{"formula": "WMoRuNi", "sg": "Pmm2, No. 25", "case": "-1.6% uniaxial strain parallel to [010]", "xc": "DFT (PBEsol)", "density of states N(E) averaged over approximately E_F ± 0.2 eV [states/eV per atom]": 0.934, "⟨v_F⟩ [10⁵ m/s]": 3.411, "E(ε) − E(0) [meV/atom]": 4.180, "applied uniaxial stress (σ > 0 for tension) [GPa]": -6.100}
{"formula": "indium(III) arsenide", "sg": "P-6m2, No. 187", "xc": "WC", "theoretical energy gap [eV]": 0.0, "lab value": "InAs (sphalerite, F-43m): band gap = 0.36 eV (at Γ)"}
{"formula": "ordered Sr0.5Ca0.5Pd4Sn2", "sg": "I422, No. 97", "xc": "PBEsol+SOC", "density of states N(E) averaged over approximately E_F ± 0.4 eV [states/eV per atom]": 0.424}
{"formula": "Ti3W3Al2C4", "sg": "P3m1", "case": "+1.6% uniaxial strain along [0001], other dimensions held", "xc": "LAK", "theoretical energy gap [eV]": 0.0}
{"formula": "CeNiSi", "sg": "P63/mmc, No. 194", "xc": "SevenNet-0 (machine-learned potential)", "cell volume per atom [Å^3/atom]": 19}
{"formula": "LaHfNbO6", "sg": "P312, No. 149", "xc": "HSE12s", "electron effective mass m* [m0]": 1.50}
{"formula": "ruthenium(VIII) oxide", "sg": "C2/c, No. 15", "case": "1 GPa", "xc": "r2SCAN+D3(BJ)", "cell volume per atom [Å^3/atom]": 14}
{"formula": "Y3Fe2Co6Ni", "sg": "R-3m", "xc": "MS-PBEl", "density of states N(E) averaged over approximately E_F ± 0.4 eV [states/eV per atom]": 0.748, "degree of spin polarisation around E_F [%]": -43.12, "largest atomic spin magnetic moment [μ_B]": 2.659}
{"formula": "Hg2ZnSTe2", "sg": "I-4m2, No. 119", "xc": "DFT (PBEsol)", "bulk modulus B [GPa]": 50}
{"formula": "AlGaNAs", "sg": "Pmm2, No. 25", "case": "Pmm2 chemical order, 44% hetero-pairs", "xc": "HSE06 hybrid DFT", "remark": "doubtful: it includes the strain energy of another functional's geometry", "formation enthalpy [eV per atom]": -0.4}
{"formula": "ordered Ge1.25Si1.75C", "sg": "Pm, No. 6", "case": "5 GPa", "xc": "rev-vdW-DF2", "density of states N(E) averaged over approximately E_F ± 0.4 eV [states/eV per atom]": 0.097}
{"formula": "krypton", "sg": "P63/mmc, No. 194", "xc": "r2SCAN+D3(BJ)", "remark": "doubtful: two programs disagree under rVV10", "cell volume per atom [Å^3/atom]": 46}
{"formula": "Cr2Zn2CoNi", "sg": "Amm2, No. 38", "xc": "WC", "remark": "doubtful: it includes the strain energy of another functional's geometry", "formation enthalpy [eV per atom]": 0.0}
{"formula": "ε-NbN", "sg": "P63/mmc", "case": "at 6 GPa", "xc": "PBEsol+DMFT", "maximum PM-phase persistent d-shell moment [μ_B]": 0.129, "largest instantaneous d-shell magnetic moment [μ_B]": 1.591, "quasiparticle mass enhancement 1/Z": 1.121}
{"formula": "Ag3Pd5", "sg": "C2/m, No. 12", "case": "C2/m chemical order, 46% hetero-pairs", "xc": "EAM (force field)", "cell volume per atom [Å^3/atom]": 15}
{"formula": "Ta3Nb2VAs3P3", "sg": "C2", "case": "+4.5% uniaxial strain along [001], other dimensions held", "xc": "r2SCAN meta-GGA", "theoretical energy gap [eV]": 0.0}
{"formula": "MoAg2Co", "sg": "Cmcm, No. 63", "xc": "DFT (PBEsol)", "theoretical density [g/cm3]": 10.40, "mean NN distance [Å]": 2.509, "cell length a [Å]": 5.135, "b [Å]": 10.69, "c-axis lattice parameter [Å]": 4.310, "average Ag-site bond length (12 nearest neighbors) [Å]": 2.802}
{"formula": "SrPb5Te6", "sg": "C2/m", "xc": "DFT (PBEsol)", "formation enthalpy [eV per atom]": -0.6}
{"formula": "beta-Y2NCl3", "xc": "revTPSS", "theoretical energy gap [eV]": 2.0}
{"formula": "CaIn2SrCl6", "sg": "R3", "xc": "DFT (PBEsol)", "cell volume per atom [Å^3/atom]": 31}
{"formula": "Pt3Te2", "sg": "R32, No. 155", "xc": "SCAN", "cell volume per atom [Å^3/atom]": 21}
{"formula": "ordered Hf1.5Ti0.5CS", "sg": "P-3m1, No. 164", "case": "(0001) biaxial strain, ε = +1.2%", "xc": "r2SCAN meta-GGA", "cell volume per atom [Å^3/atom]": 14}
{"formula": "VNiSi", "sg": "Pnma, No. 62", "case": "+1.5% shear, axes [001] and [100]", "xc": "DFT (PBEsol)", "density of states N(E) averaged over approximately E_F ± 0.4 eV [states/eV per atom]": 0.797, "E(ε) − E(0) [meV/atom]": 0.850, "shear stress component [GPa]": 1.534}
{"formula": "Nb8Re", "sg": "I4/mmm, No. 139", "xc": "r2SCAN meta-GGA", "cell volume per atom [Å^3/atom]": 18}